Crystal; Functional; Remark; Result
I-42d AgInS2 (103)/I-42d AgAlSe2 (103) heterojunction, coincidence cell 4; r2SCAN+rVV10 with dielectric-dependent hybrid r2SCAN band edges; not checked against measurements; "valence offset (film less substrate) 0.01 eV; conduction offset (film less substrate) -1.02 eV"
R-3m GeSb2Te4 (0001)/Fd-3m La2Zr2O7 (110) heterojunction; r2SCAN+rVV10 with HSE06 band edges; -; valence offset (film less substrate) 1.95 eV
P4/nmm SnO (001)/P6_3/mmc WS2 (0001) heterojunction; r2SCAN+rVV10 with HSE06 band edges; -; "valence offset (film less substrate) 0.98 eV; conduction offset (film less substrate) -0.28 eV"
Fddd Ag2SO4(011) on R-3m NaTmS2(10-14); r2SCAN+rVV10 with HSE06 band edges; 4f levels left out; "valence offset (film less substrate) -0.66 eV; conduction offset (film less substrate) -0.66 eV"
P-4m2 AlInP2(100) [zincblende (110)] on P-4m2 AlInAs2(100) [zincblende (110)]; r2SCAN+rVV10; not checked against measurements; "valence offset (film less substrate) -0.52 eV; conduction offset (film less substrate) 0.16 eV"
P4/nmm LaSF (001)/Imma Zn2SnO4 (010) [spinel (110)] heterojunction; r2SCAN+rVV10 with HSE06 band edges; -; "valence offset (film less substrate) 0.80 eV; conduction offset (film less substrate) 0.34 eV"
P-4m2 InGaAs2 (001) [zincblende (100)]/F-43m InAs (100) heterojunction, coincidence cell 4; r2SCAN+rVV10 with dielectric-dependent hybrid r2SCAN band edges; not checked against measurements; "valence offset (film less substrate) 0.07 eV; conduction offset (film less substrate) 0.37 eV"
F-43m BeTe (110)/P-4m2 InGaP2 (112) [zincblende (110)] heterojunction; r2SCAN+rVV10; not checked against measurements; "valence offset (film less substrate) 0.21 eV; conduction offset (film less substrate) 0.86 eV"
F-43m CuI(110) on F-43m InAs(110), fit 2; r2SCAN+rVV10 with HSE06 band edges; this method missed its lab check; "valence offset (film less substrate) -0.09 eV; conduction offset (film less substrate) 2.17 eV"
P2_12_12_1 BeO2H2 (011)/P4_2/mnm GeO2 (100) heterojunction; r2SCAN+rVV10 with HSE06 band edges; -; "valence offset (film less substrate) 0.34 eV; conduction offset (film less substrate) 4.20 eV"
Pnma Ca2Ge(001) on I4/mmm Ba2ZrS4(001); r2SCAN+rVV10 with HSE06 band edges; -; "valence offset (film less substrate) 1.97 eV; conduction offset (film less substrate) 1.31 eV"
Fddd Ag2SeO4 (011)/Pbcn CaB2O4 (001) heterojunction; r2SCAN+rVV10 with HSE06 band edges; -; "valence offset (film less substrate) 0.22 eV; conduction offset (film less substrate) -4.97 eV"
Amm2 BaTiO3 (010)/Pnma LaRhO3 (001) heterojunction; r2SCAN+rVV10 with HSE06 band edges; -; "valence offset (film less substrate) -1.62 eV; conduction offset (film less substrate) -0.25 eV"
F-43m BeSe (110)/Fddd RuAl2 (111) heterojunction; r2SCAN+rVV10 with HSE06 band edges; -; "valence offset (film less substrate) -1.88 eV; conduction offset (film less substrate) 0.86 eV"
I4/m Ga2Te5 (100)/P-3m1 CaMg2Sb2 (0001) heterojunction; r2SCAN+rVV10 with HSE06 band edges; -; "valence offset (film less substrate) -1.49 eV; conduction offset (film less substrate) -1.17 eV"
I-42d CuAlSe2 (110)/Fm-3m CaS (100) heterojunction; r2SCAN+rVV10 with HSE06 band edges; -; "valence offset (film less substrate) 1.06 eV; conduction offset (film less substrate) -0.02 eV"
Pnma GeSe (100)/F-43m ScPdSb (110) heterojunction; r2SCAN+rVV10 with HSE06 band edges; -; "valence offset (film less substrate) -1.04 eV; conduction offset (film less substrate) -0.11 eV"
Pnna GeAsSe (001)/Aea2 Si2CN4 (100) heterojunction; r2SCAN+rVV10 with HSE06 band edges; -; "valence offset (film less substrate) 1.35 eV; conduction offset (film less substrate) -2.14 eV"
P4/nmm LaOF(101) on Fm-3m GeTe(111); r2SCAN+rVV10 with HSE06 band edges; -; "valence offset (film less substrate) -4.16 eV; conduction offset (film less substrate) 1.95 eV"
I-42d MgGeAs2 (110)/P-4m2 InGaP2 (112) [zincblende (110)] heterojunction; r2SCAN+rVV10 with dielectric-dependent hybrid r2SCAN band edges; not checked against measurements; "valence offset (film less substrate) 0.02 eV; conduction offset (film less substrate) -0.19 eV"
Pmc2_1 ScAlN2 (110) [wurtzite (10-10)]/F-43m ZnTe (110) heterojunction; r2SCAN+rVV10 with HSE06 band edges; -; "valence offset (film less substrate) -1.66 eV; conduction offset (film less substrate) 0.51 eV"
R-3m Sr3P2O8 (0001)/R-3c Al2O3 (0001) heterojunction; r2SCAN+rVV10 with HSE06 band edges; -; "valence offset (film less substrate) 0.30 eV; conduction offset (film less substrate) -0.36 eV"
Pm-3m LaAlO3 (110)/I4_1/a BaWO4 (101) heterojunction; r2SCAN+rVV10 with HSE06 band edges; -; "valence offset (film less substrate) 2.23 eV; conduction offset (film less substrate) 0.89 eV"
P42/nmc HfO2(001) on Cmc21 Si2N2O(110); r2SCAN+rVV10 with HSE06 band edges; -; "valence offset (film less substrate) -1.31 eV; conduction offset (film less substrate) -1.66 eV"
R-3c AlF3(0001) on P-1 In4Sn3O12(001); r2SCAN+rVV10 with HSE06 band edges; -; "valence offset (film less substrate) -2.90 eV; conduction offset (film less substrate) 5.07 eV"
Pnnm Bi2O2S (011)/P4mm BaTiO3 (100) heterojunction; r2SCAN+rVV10 with HSE06 band edges; -; valence offset (film less substrate) 1.05 eV
P2/c GdTaO4 (001)/Fm-3m CaF2 (110) heterojunction; r2SCAN+rVV10 with HSE06 band edges; 4f levels left out; "valence offset (film less substrate) 1.96 eV; conduction offset (film less substrate) -1.93 eV"
P-4m2 AlInAs2 (112) [zincblende (110)]/F-43m BAs (110) heterojunction; r2SCAN+rVV10 with HSE06 band edges; -; "valence offset (film less substrate) -0.25 eV; conduction offset (film less substrate) -0.60 eV"
P6_3mc BeO (10-10)/P4/nmm SnO (001) heterojunction; r2SCAN+rVV10 with HSE06 band edges; -; "valence offset (film less substrate) -3.97 eV; conduction offset (film less substrate) 5.39 eV"
Fm-3m MgO (100)/Fm-3m GeTe (100) heterojunction; r2SCAN+rVV10 with HSE06 band edges; -; "valence offset (film less substrate) -1.94 eV; conduction offset (film less substrate) 4.47 eV"
Pa-3 MgTe2(100) on Pna21 CdP2(010); r2SCAN+rVV10 with HSE06 band edges; -; "valence offset (film less substrate) -0.13 eV; conduction offset (film less substrate) -0.51 eV"
Pm-3m SrTiO3 (110)/P-4m2 AlGaAs2 (100) [zincblende (110)] heterojunction; r2SCAN+rVV10 with HSE06 band edges; -; "valence offset (film less substrate) -3.21 eV; conduction offset (film less substrate) -1.62 eV"